Computed values

When Pd2CuSn4 (R-3m) is calculated with WC, the calculated band-gap energy is 0.00 eV.
When BeSeO (P213) is calculated with r2SCAN meta-GGA, the calculated band-gap energy is 1.88 eV.
When WMo2Co2 (I4mm) is calculated with HSE06 hybrid DFT, the calculated band-gap energy is 0.00 eV.
When the (100) facet of BaRhGe3 (I4mm) (film thickness 11.3 Å) is calculated with HSE06 hybrid DFT, the calculated band-gap energy is 0.00 eV.
In experiments on CuTa2O6 (phase not stated), the band gap is 2.4 eV. When CuTa2O6 (P-1) is calculated with HSE06 hybrid DFT (remark: not the ground state), the calculated band-gap energy is 3.49 eV.
We ran HISS+SOC on a (111) film of Cu2P (about 12 Å thick, with Pd for the outermost Cu) and found that its calculated band-gap energy is 0.00 eV.
We ran HSE06 hybrid DFT on the (010) facet of Ca3Mg2In3 (Immm) (film thickness 9.8 Å) and found that its calculated band-gap energy is 0.00 eV.
We ran HISS on the (100) facet of Fe4ZnGa (C2/m) (film thickness 7.0 Å) and found that its calculated band-gap energy is 0.00 eV.
When TiTaNb3C4 (Cm) is calculated with HISS+SOC, the calculated band-gap energy is 0.00 eV.
When YC (C2/m) is calculated with HSE06 hybrid DFT, the calculated band-gap energy is 0.00 eV.
We ran mTASK on the (11-20) facet of MgPbSnSe3 (P3m1) (film thickness 4.1 Å) and found that its calculated band-gap energy is 3.29 eV.
We ran DFT (PBEsol) on a film, in (100) orientation, of SrPd4Si4 (with a thickness of about 8 Å, orientation given in the ordered crystal's own axes) and found that its calculated band-gap energy is 0.00 eV.
When the (110) surface of MgNbPt2 (P4/mmm) (10.1 Å film) is calculated with WC, the calculated band-gap energy is 0.00 eV.
We ran HSE06 hybrid DFT on a (110) film of Sr3Zn2Sn4 (about 9 Å thick (on the ordered crystal's own axes), with Si for the outermost Sn) and found that its calculated band-gap energy is 0.00 eV.
When the (110) facet of Ba4PtAg2 (C2/m) (film thickness 13.5 Å) is calculated with optB88-vdW, the calculated band-gap energy is 0.00 eV.
When the (010) facet of Zr4Zn2S (C2/m) (film thickness 9.4 Å) is calculated with HSEsol, the calculated band-gap energy is 0.00 eV.